formula & space group & theory & remark & top zone-centre optical mode [cm⁻¹] \\
\hline
orthorhombic ordered Cs0.5Na0.5BiTi2O6 & Amm2 & SevenNet-0 (machine-learned potential) & without LO-TO splitting & 835 \\
cubic VCu3 & Pm-3m & HSE06 & doubtful; without LO-TO splitting & 246 \\